First-principles data

[PET-OMat-S (machine-learned potential)] CdHg4ZnS6 (Cm): shear modulus (Hill average) = 18.82 GPa, Young's modulus (Hill average) = 50.38 GPa, Poisson's ratio (Hill average) = 0.338, longitudinal speed of sound in a polycrystal = 3.485 km/s, transverse speed of sound in a polycrystal = 1.722 km/s, elastic Debye temperature = 195.4 K